Calculated properties

formula & space group & case & functional & remark & relative energy vs. the P-3m1 ordering with 50% heteroatomic pairs [meV/atom] \\
\hline
ordered In$_{0.5}$Sc$_{0.5}$N & P-3m1, trigonal & P-3m1 order with 25% unlike pairs & HSE12s & doubtful: it includes the strain energy of another functional's geometry & -5.647 \\
Cu$_{2}$InSn & P-3m1, trigonal & P-3m1 order with 25% unlike pairs & r²SCAN+SOC & doubtful: it includes the strain energy of another functional's geometry & 5.749 \\